Computed values

Formula, System, Theory, Remark, Computed widest gap near the Fermi level [eV], observed
thortveitite-type indium germanate, "point defect Cr_Ge, 1 in 8", B1WC, doubtful, 2.347, undoped In2Ge2O7 (C2/m): band gap 4.43 eV